ZrSi2N4 in #9 was studied in r2SCAN meta-GGA, where its crystallographic density D_x equals 3.96 g/cc, its formation energy with respect to competing phases equals 95 meV atom⁻¹ and its cohesive energy of the solid equals 6.24 eV per atom.